DFT (r2SCAN) gives a Liᵢ center in cubic PtN₂ (Pa-3, No. 205) a binding energy for single-Li insertion of -2.75 eV, an intercalation voltage for one added Li atom of -2.75 V, an effective volume of one added lithium atom of 9.9 Å³ and a change in total magnetization of the cell upon insertion of one Li atom of 0.00 Bohr magnetons. r2SCAN+rVV10 predicts that a Liᵢ center in tetragonal Mg₃CdTe₄ (P-4m2, No. 115) (remark: may include the filling of a band) has a binding energy for single-Li insertion of -0.57 eV and an intercalation voltage for one added Li atom of -0.57 V. DFT (r2SCAN) predicts that interstitial Li in DyPtBi (F-43m) (remark: 4f moments left out) has a binding energy for single-Li insertion of -0.36 eV, an intercalation voltage for one added Li atom of -0.36 V, an effective volume of one added lithium atom of 7.5 Å³ and a change in total magnetization of the cell upon insertion of one Li atom of 0.00 Bohr magnetons. DFT (r2SCAN) predicts that a Liᵢ center in hexagonal Mn₃Fe₂Ge₃ (P6₃/mcm, No. 193) has a binding energy for single-Li insertion of -1.18 eV, an intercalation voltage for one added Li atom of -1.18 V, an effective volume of one added lithium atom of 12.3 Å³ and a change in total magnetization of the cell upon insertion of one Li atom of -0.01 Bohr magnetons. r2SCAN+rVV10 predicts that a Liᵢ center in monoclinic Na₂CdGe₂Se₆ (Cc, No. 9) (remark: may include the filling of a band) has a binding energy for single-Li insertion of 0.77 eV and an intercalation voltage for one added Li atom of 0.77 V. r2SCAN+rVV10 gives interstitial Li in MgHg2Se3 (Imm2) (remark: may include the filling of a band) a binding energy for single-Li insertion of 1.03 eV and an intercalation voltage for one added Li atom of 1.03 V. DFT (r2SCAN) gives a Liᵢ center in ferroelectric orthorhombic ZrO₂ a binding energy for single-Li insertion of -1.39 eV, an intercalation voltage for one added Li atom of -1.39 V, an effective volume of one added lithium atom of 7.2 Å³ and a change in total magnetization of the cell upon insertion of one Li atom of 1 Bohr magnetons. DFT (r2SCAN) predicts that a Liᵢ center in triclinic Ta₆S (P-1, No. 2) has a binding energy for single-Li insertion of -2.07 eV, an intercalation voltage for one added Li atom of -2.07 V, an effective volume of one added lithium atom of 9.1 Å³ and a change in total magnetization of the cell upon insertion of one Li atom of 0.00 Bohr magnetons. DFT (r2SCAN) predicts that a Liᵢ center in orthorhombic PbZrO₃ (Pbam, No. 55) (remark: may include the filling of a band) has a binding energy for single-Li insertion of -0.62 eV and an intercalation voltage for one added Li atom of -0.62 V. DFT (r2SCAN) predicts that a Liᵢ center in monoclinic W₁₁Mo₅ (Pm, No. 6) has a binding energy for single-Li insertion of -6.05 eV, an intercalation voltage for one added Li atom of -6.05 V, an effective volume of one added lithium atom of 10.3 Å³ and a change in total magnetization of the cell upon insertion of one Li atom of 0.00 Bohr magnetons. DFT (r2SCAN) gives a Liᵢ center in monoclinic V₅C₂ (C2/c, No. 15) a binding energy for single-Li insertion of -3.50 eV, an intercalation voltage for one added Li atom of -3.50 V, an effective volume of one added lithium atom of 8.4 Å³ and a change in total magnetization of the cell upon insertion of one Li atom of 0.00 Bohr magnetons. DFT (r2SCAN) gives interstitial Li in Ti3Ni7 (C2/m) a binding energy for single-Li insertion of -2.52 eV, an intercalation voltage for one added Li atom of -2.52 V, an effective volume of one added lithium atom of 11.9 Å³ and a change in total magnetization of the cell upon insertion of one Li atom of 0.00 Bohr magnetons. DFT (r2SCAN) predicts that a Liᵢ center in triclinic CaGd₄O₇ (P-1, No. 2) has a binding energy for single-Li insertion of -1.10 eV, an intercalation voltage for one added Li atom of -1.10 V, an effective volume of one added lithium atom of 2.0 Å³ and a change in total magnetization of the cell upon insertion of one Li atom of 1 Bohr magnetons. r2SCAN+rVV10 gives a Liᵢ center in tetragonal Zn₂TeSe (P-4m2, No. 115) (remark: may include the filling of a band) a binding energy for single-Li insertion of -0.30 eV and an intercalation voltage for one added Li atom of -0.30 V. DFT (r2SCAN) gives a Liᵢ center in tetragonal Hf₂TiN₃ (I4/mmm, No. 139) a binding energy for single-Li insertion of -4.04 eV, an intercalation voltage for one added Li atom of -4.04 V, an effective volume of one added lithium atom of 8.4 Å³ and a change in total magnetization of the cell upon insertion of one Li atom of 0.00 Bohr magnetons. DFT (r2SCAN) predicts that a Liᵢ center in monoclinic HfNb₅C₄ (C2/m, No. 12) has a binding energy for single-Li insertion of -2.56 eV, an intercalation voltage for one added Li atom of -2.56 V, an effective volume of one added lithium atom of 8.9 Å³ and a change in total magnetization of the cell upon insertion of one Li atom of 0.00 Bohr magnetons. r2SCAN+rVV10 gives a Liᵢ center in rhombohedral MgHgSeS (R3m, No. 160) (remark: may include the filling of a band) a binding energy for single-Li insertion of 0.65 eV and an intercalation voltage for one added Li atom of 0.65 V. DFT (r2SCAN) predicts that a Liᵢ center in orthorhombic perovskite GdGaO₃ has a binding energy for single-Li insertion of -2.44 eV, an intercalation voltage for one added Li atom of -2.44 V, an effective volume of one added lithium atom of 12.7 Å³ and a change in total magnetization of the cell upon insertion of one Li atom of 0.01 Bohr magnetons. DFT (r2SCAN) predicts that a Liᵢ center in orthorhombic NbAsTe (Immm, No. 71) has a binding energy for single-Li insertion of 0.21 eV, an intercalation voltage for one added Li atom of 0.21 V, an effective volume of one added lithium atom of 14.2 Å³ and a change in total magnetization of the cell upon insertion of one Li atom of 0.00 Bohr magnetons. r2SCAN+rVV10 predicts that a Liᵢ center in orthorhombic Li₃BS₃ (Pnma, No. 62) has a binding energy for single-Li insertion of -0.26 eV, an intercalation voltage for one added Li atom of -0.26 V, an effective volume of one added lithium atom of -0.9 Å³ and a change in total magnetization of the cell upon insertion of one Li atom of 1 Bohr magnetons. DFT (r2SCAN) predicts that a Liᵢ center in cubic Zn₃N₂ (remark: may include the filling of a band) has a binding energy for single-Li insertion of -0.13 eV and an intercalation voltage for one added Li atom of -0.13 V. DFT (r2SCAN) predicts that a Liᵢ center in rhombohedral InGaO₂ (R-3m, No. 166) (remark: may include the filling of a band) has a binding energy for single-Li insertion of 0.25 eV and an intercalation voltage for one added Li atom of 0.25 V. DFT (r2SCAN) gives a Liᵢ center in orthorhombic Sc₄HfN₅ (Immm, No. 71) a binding energy for single-Li insertion of -3.29 eV, an intercalation voltage for one added Li atom of -3.29 V, an effective volume of one added lithium atom of 6.5 Å³ and a change in total magnetization of the cell upon insertion of one Li atom of 0.00 Bohr magnetons. DFT (r2SCAN) predicts that a Liᵢ center in orthorhombic PbO₂ (Pnma, No. 62) has a binding energy for single-Li insertion of 3.36 eV, an intercalation voltage for one added Li atom of 3.36 V, an effective volume of one added lithium atom of 15.7 Å³ and a change in total magnetization of the cell upon insertion of one Li atom of 0.00 Bohr magnetons.